| formula | space group | case | theory | remark | result |
|---|---|---|---|---|---|
| IGZO | P2/m | ($\mathrm{F_{i}}$ + $\mathrm{F_{i}}$) complex, ordered-cation model, N↑ − N↓ equivalent to 1 μB at q = -1 and 0 μB at q = -2, q = -2 not in its lowest-energy configuration but a metastable one | DD-r2SCAN | one charge is never the lowest (negative U); such values missed their lab check | E$_{em}$ for electron capture at q = -1 (vertical, if radiative) 0.22 eV; vertical absorption energy for exciting an electron from the defect at charge -2 to the conduction band 2.83 eV; vertical luminescence energy for valence-band hole capture, initial defect charge -2 1.26 eV; vertical valence-band-to-defect transition energy, initial charge -1 3.86 eV |
| cubic yttrium oxide | Ia-3 | $\mathrm{Sb_{Y}}$, at the Y site with 6 O neighbors (average distance 2.28 Å), spin moment 1 μB in the -3 charge state and 0 μB in the -4 charge state | DFT-HSE06 | it has rearranged away from the named sites; one charge is never the lowest (negative U); the same atoms are lower as another defect; the host also self-traps holes; such energies were too low in their lab check | vertical luminescence energy for valence-band hole capture, initial defect charge -4 4.01 eV |